We ran DFT-r2SCAN on the (010) surface of Bi24Sb2O41 [P222] and found that its specific surface energy is 0.65 J m⁻².
When the (131) SrLa5Bi6 surface [C2/m, monoclinic] is calculated with r2SCAN+rVV10, the specific surface energy is 0.61 J m⁻².
We ran r2SCAN+rVV10 on the (001) Hf2Zn surface [I4/mmm, tetragonal] and found that its specific surface energy is 2.00 J m⁻².
We ran r2SCAN+rVV10 on the (11-21) SbCl5 surface [P63/mmc, hexagonal] and found that its specific surface energy is 0.09 J m⁻².
We ran DFT-r2SCAN on the (001) surface of LaMg3Ir [P21/m] and found that its specific surface energy is 0.67 J m⁻².
When the (010) LaS5 surface [Cmcm, orthorhombic] is calculated with r2SCAN+D4 (remark: perhaps lowered by a distortion), the specific surface energy is 0.14 J m⁻².
We ran r2SCAN+rVV10 on the (001) AgCuHgSiS4 surface [I-4, tetragonal] and found that its specific surface energy is 0.48 J m⁻².
When the (110) MnNi6Ge surface [Fm-3m, cubic] is calculated with DFT-r2SCAN, the specific surface energy is 2.21 J m⁻².